DFT results

Ca3LaCd4Si4 [C2/m, No. 12] by DFT (PBEsol) (remark: doubtful: the cell and its end members may not have kept one structure) -> alloy formation enthalpy from the P63/mmc parent compounds LaCdSi and CaCdSi 2.729 meV per atom